Relaxed structures from a DFT study of the aqueous oxidation of the Si-H bond of Si(OH)-H on an edge of a ten-atom cage cut from silicon and capped with H, as on a (100) face (a cluster model of silicon) by H2O2 with HF; 3 further explicit waters, its parts already together

They can include metastable forms and fragments. Learned potentials proposed many of the starting structures.

The reactants' complex (1 F, 25 H, 6 O and 10 Si atoms, singlet), relaxed in B3LYP-D4 in a continuum of water:
42
pbc="F F F"
O -0.717 0.398 -1.456
Si -1.217 0.616 0.131
H -2.564 1.255 0.123
Si -1.323 -1.443 1.259
Si 0.784 -2.473 1.156
Si 2.401 -1.071 2.121
Si 1.835 -0.724 4.373
Si -0.276 0.295 4.519
Si -1.886 -1.082 3.51
Si -0.222 2.355 3.396
Si 0.358 2.026 1.144
Si 2.471 1.011 1.037
O 1.507 -0.961 -2.402
O 1.557 -0.444 -3.748
F -1.55 2.068 -4.791
O -2.323 -0.226 -3.5
O -0.468 -1.856 -4.742
O 0.403 2.02 -3.386
H -1.387 0.105 -2.135
H -2.346 -2.319 0.614
H 1.137 -2.775 -0.257
H 0.75 -3.762 1.901
H 3.741 -1.722 2.041
H 2.855 0.142 5.027
H 1.813 -2.027 5.095
H -0.631 0.517 5.951
H -3.227 -0.441 3.605
H -1.953 -2.388 4.223
H -1.554 3.016 3.486
H 0.779 3.254 4.035
H 0.382 3.335 0.428
H 3.474 1.879 1.714
H 2.892 0.848 -0.38
H 0.746 -0.471 -1.999
H 0.85 -0.984 -4.212
H -0.692 2.071 -4.213
H -2.275 0.604 -4.022
H -3.266 -0.424 -3.386
H -1.221 -1.348 -4.358
H -0.592 -1.811 -5.702
H 0.933 1.232 -3.666
H 0.022 1.705 -2.535

The products' complex (1 F, 25 H, 6 O and 10 Si atoms, singlet), relaxed in B3LYP-D4 in a continuum of water:
42
pbc="F F F"
O -1.235 -1.256 0.402
Si -0.264 0.066 0.558
H -0.02 1.385 2.445
Si -0.931 1.765 -0.93
Si -0.89 0.839 -3.086
Si 1.274 0.073 -3.579
Si 2.764 1.884 -3.466
Si 2.744 2.807 -1.307
Si 0.578 3.557 -0.8
Si 3.392 1.171 0.246
Si 1.93 -0.66 0.132
Si 1.946 -1.562 -2.034
O -2.15 -0.64 3.9
O -0.448 0.567 2.147
F -4.306 -0.59 2.924
O -3.839 -0.881 0.294
O -0.556 -3.681 1.475
O -1.242 -3.145 4.055
H -0.793 -2.827 1.039
H -2.311 2.22 -0.587
H -1.293 1.858 -4.095
H -1.861 -0.288 -3.162
H 1.294 -0.504 -4.955
H 2.373 2.923 -4.459
H 4.141 1.426 -3.802
H 3.695 3.955 -1.244
H 0.181 4.63 -1.754
H 0.554 4.136 0.573
H 3.372 1.745 1.621
H 4.784 0.727 -0.043
H 2.316 -1.7 1.131
H 1.026 -2.732 -2.095
H 3.313 -2.037 -2.387
H -1.519 -0.184 3.289
H -1.826 -1.585 3.971
H -2.231 -1.124 0.34
H -4.039 -0.048 -0.162
H -4.092 -0.73 1.235
H -0.981 -3.398 3.131
H 0.402 -3.765 1.356
H -1.927 -3.781 4.311
H -3.326 -0.619 3.369

An intermediate (1 F, 25 H, 6 O and 10 Si atoms, singlet), relaxed in B3LYP-D4 in a continuum of water:
42
pbc="F F F"
O -1.593 -0.862 2.778
Si -0.145 -0.875 1.665
H 0.267 -2.13 2.353
Si -1.359 -0.709 -0.364
Si -0.064 0.153 -2.121
Si 0.862 2.209 -1.467
Si -0.907 3.72 -1.149
Si -2.298 2.922 0.564
Si -3.124 0.812 -0.061
Si -1.045 2.757 2.545
Si 0.722 1.234 2.266
Si 2.07 2.086 0.544
O 1.407 -1.189 0.526
O 2.601 -1.341 1.337
F -2.76 -2.907 3.313
O 1.782 -3.139 -0.963
O -0.289 -3.894 -2.357
O 3.544 -2.267 -2.668
H -2.223 -0.127 2.764
H -1.961 -2.019 -0.762
H 1.008 -0.781 -2.556
H -0.931 0.401 -3.31
H 1.75 2.724 -2.552
H -1.689 3.871 -2.409
H -0.378 5.065 -0.785
H -3.441 3.861 0.765
H -3.914 0.948 -1.318
H -4.054 0.32 0.997
H -0.538 4.11 2.912
H -1.949 2.312 3.646
H 1.496 1.202 3.544
H 2.493 3.478 0.882
H 3.314 1.294 0.353
H -2.274 -2.042 3.083
H 2.4 -2.128 1.881
H 2.481 -2.818 -1.625
H 4.398 -2.073 -2.248
H 1.547 -2.306 -0.339
H -1.114 -3.58 -1.95
H 0.961 -3.406 -1.495
H 3.223 -1.407 -2.986
H -0.276 -3.477 -3.234
